When monoclinic Co2Cu2Se8SnTi (space group C2/m) is calculated with r2SCAN meta-GGA, the formation energy is -0.5 eV per atom.

When a neutral Ti vacancy defect in hexagonal AlNi2Ti (space group P63/mmc) (vs. pure elements, 32 atoms/cell) is calculated with MACE-MPA-0 (machine-learned potential), the formation energy is 3.4 eV.